orthorhombic MgHg₂S₃ (space group Cmc2₁) by r2SCAN+SOC (remark: The undoped crystal's own electrons and holes change the coefficient by 10 μV/K or more up to 10¹⁸ per cm³ at 900 K, and the second set's often at heavier doping and lower temperature too. Those values hang on the gap, and on giving electrons and holes the same relaxation time. r2SCAN usually makes a gap too narrow. HSE06 gives these bands a gap of 1.74 eV) → undoped Seebeck coefficient at 600 K in the density-of-states scattering model -954 μV/K, undoped Seebeck coefficient at 900 K in the density-of-states scattering model -626 μV/K
Ga3O3(AsO4) (space group R3m) by r2SCAN → position of the strongest Raman peak 967 cm⁻¹, area percentage of the strongest Raman peak 26, scattering efficiency of the strongest Raman line 74 ×10⁻⁹ per cm per sr, summed Raman efficiency ΣS_i (all peaks) 280 ×10⁻⁹ per cm per sr, mean ε∞ 3.46
half-Heusler NbIrGe, electron transport by r2SCAN+SOC (remark: The undoped crystal's own electrons and holes change the coefficient by 10 μV/K or more up to 10¹⁸ per cm³ at 900 K, and the second set's often at heavier doping and lower temperature too. Those values hang on the gap, and on giving electrons and holes the same relaxation time. HSE06 gives these bands a gap of 1.27 eV) → maximum power factor per unit relaxation time (PF/τ) at 300 K 6.9 ×10¹⁰ W/(m K² s), maximum power factor per unit relaxation time (PF/τ) at 600 K 20 ×10¹⁰ W/(m K² s), maximum power factor per unit relaxation time (PF/τ) at 900 K 47 ×10¹⁰ W/(m K² s)
SrLaMgTaO6 (space group Pc), at 300 K by r2SCAN → κL along a in a single 100 nm grain 2.4 W/(m K), intragranular κ_lat along the b axis (grain size 100 nm) 2.1 W/(m K), lattice thermal conductivity κL of an individual 100 nm crystallite along the c axis 2.4 W/(m K)